Computed values

r2SCAN+rVV10 gives tantalum (110) surface, bare before adsorption, with 4.3 × 10¹⁴ O atoms/cm² adsorbed (A = 0.92 nm² per surface cell) a mean Bader charge (added O bonded to 3 Ta) of -1.28 e and a mean O-Ta bond length (added O bonded to 3 Ta) of 2.036 Å.